Calculated properties

diamond cubic Si, Al_Si–Au_Si pair, lowest-energy configuration for each charge state; HSE; lowest principal value of the force dipole tensor at defect charge q = -1, Fermi level at the top of the valence band (positive when it dilates the crystal): -4.6 eV; middle principal elastic dipole moment at charge -1, Fermi level at VBM (sign convention: positive expands the crystal): 4.6 eV; highest principal component of the elastic dipole tensor, P_max (charge state -1, Fermi level at the valence band maximum, positive for expansion of the host): 13.0 eV
2H-CdSe (P6₃mc) with Al substituting for 1.39% of the Cd, 2.4×10²⁰ cm⁻³, neutral dopant repeated periodically, cell clamped at the dopant-free r2SCAN+rVV10 lattice, SO coupling ignored; r²SCAN (remark: the same calculation in HSE06 missed its lab check); m*_opt ∥ c (undoped host, rigid bands, same n): 0.243 m0; m*_opt ⊥ c (undoped host, rigid bands, same n): 0.270 m0
one Cr atom on free-standing pristine monolayer 1H-MoS2, at 2% biaxial tension, where it lands, in a periodic sheet of 81 atoms; HSE06+rVV10 on r2SCAN+rVV10 geometries (remark: the spin state depends on the k-mesh); HOMO energy relative to the vacuum level on the atom's side: -4.55 eV; LUMO energy relative to the vacuum level on the atom's side: -4.21 eV
wurtzite AlN (P63mc), B on Al's site next to a vacancy of N, charge +2, spin 1/2, about Cs symmetry, nucleus: N with 4 Al at 1.85 to 1.92 Å, 1.85 Å from the atom with the most spin, mean of 2 alike; DD-PBE0 on HSE06 geometries; ¹⁴N isotropic hyperfine coupling constant: 6.11 MHz; nitrogen-14 anisotropic hyperfine parameter (A∥ − a)/2: 1.54 MHz; e²Qq/h (¹⁴N): 0.54 MHz; net unpaired spin inside the atomic Voronoi polyhedron: 0.029 electrons
hydroxylated monoclinic HfO₂(1̄11) surface (2.3 terminal OH/nm², 2.3 bridging OH/nm²), surface O atom (bonded to 3 Hf, and to Hf of the adsorbate; 1.4 Å below the adsorbate-free surface's top heavy atom) beside the adsorbed product of the step O-HfBr3* + H2O → O-HfBr2(OH)* + HBr (earlier: HfBr4 binds at O-H and loses Br as HBr), adsorption density 0.76 nm⁻²; r2SCAN+rVV10 (remark: the product may have lower forms); shortest O–Hf bond length: 2.12 Å; longest O–Hf bond: 2.30 Å; O(surface)-Hf(adsorbate) bond distance: 2.22 Å
Ge-Si bond breaking by acid hydrolysis (H₃O⁺, aqueous) in the Ge(SiH₃)₃-SiH₃ cluster model of SiGe, 3 extra explicit H2O, [etchant] = 1 M, dissociative mechanism; PBE0-D3(BJ)/SMD//B3LYP-D4 (remark: this method missed its lab check; the change with temperature is unreliable; ωB97M-V's barriers for Ge and SiGe are far above those from measured etch rates); log10 of the pseudo-first-order Eyring rate constant per bond in s⁻¹ at 80 °C and 1 mol/L etchant: -19.1; log10 of the pseudo-first-order Eyring rate constant per bond in s⁻¹ at 160 °C and 1 mol/L etchant: -14.7
Cl-covered Ge(001)-2×1, reaction Si2H6(g) + Cl* → SiH3* + SiH3Cl(g) (exchange with a surface group; the two bonds swap partners) at a surface Sn atom next to Ge, 2.56 nm² cell; ωB97M-V//r2SCAN+rVV10 with a CCSD(T) cluster correction (remark: not checked against measurements); E_a from the adsorbed state: 2.28 eV; TS energy vs. separated reactants: 1.86 eV; backward barrier from the adsorbed products: 2.89 eV; energetic span of the reaction path, desorption included (largest rise from any state to a later one): 2.28 eV
Rh (Fm3̄m), (111) cleavage with Mn replacing Rh atoms at the fracture plane, 4.0 Mn atoms/nm² (1 per 4 primitive surface cells), charge-neutral supercell, cleaved between atomic layers 2.19 Å apart, Mn on the relaxed cleavage surface; r²SCAN (remark: r2SCAN probably overstates the clean faces' magnetism); Bader charge on Mn: 0.85 e; closest Mn-Rh contact: 2.69 Å; vertical position of Mn with respect to the outermost host atom (positive outward): 0.13 Å; local magnetic moment on Mn: 3.95 Bohr magnetons